First-principles data

crystal, symmetry, method, result
tetragonal NaZnP, P4/nmm, DFT (r2SCAN), rms vibrational amplitude of sodium along a single axis at T = 0 K 0.071 Å; rms vibrational amplitude of zinc along a single axis at T = 0 K 0.048 Å; rms vibrational amplitude of phosphorus along a single axis at T = 0 K 0.052 Å
zinc blende SiC, -, DFT (r2SCAN), rms vibrational amplitude of silicon along a single axis at T = 0 K 0.039 Å; rms vibrational amplitude of carbon along a single axis at T = 0 K 0.047 Å